First-principles data

r²SCAN predicts that the (201) face of Sc₂Zr₃N₄ (C2/m) has a surface energy γ of 1.9 J/m².
PBEsol predicts that the (201) face of pyrite-type rhodium ditelluride has a surface energy γ of 0.7 J/m².